Task: estimate the HSE06 result for zirconium incorporated on the niobium sublattice (Zr(Nb)) in cubic Nb3Rh in Pm-3n (substitution level 1/24).
Answer: substitution energy 0.04 eV

Task: estimate the optB86b-vdW result for trigonal Pt2PdTe6 in P-31m.
Answer: density of states within about 0.2 eV of the Fermi level 0.376 states/eV per atom

Task: estimate the r2SCAN result for Ti6CrIr5 in Cmmm.
Answer: volume 14.6 Å³ per atom

Q: What does SevenNet-l3i5 (machine-learned potential) give for NiPdIr4Si4 in C2/m?
A: The volume is 14.4 Å³ per atom.

Q: What does r2SCAN give for monoclinic SnGe4Si in Pm?
A: The lattice constant a is 7.091 Å, the lattice constant b is 4.087 Å and the lattice constant c is 10.02 Å.

Q: What does vdW-DF-C09 give for rhombohedral CsMgH3 in R-3m (remark: doubtful: it includes the strain energy of another functional's geometry)?
A: The formation energy is -0.45 eV per atom.

Task: estimate the PBEsol+DMFT result for W2Fe3Si in P63/mmc.
Answer: largest lasting moment of a d shell in the paramagnet 0.770 μB and largest instantaneous moment of a d shell 1.877 μB

Q: What does HSE06 give for rhombohedral Mg3HgTe3Se in R3m?
A: The elastic Debye temperature is 184.2 K.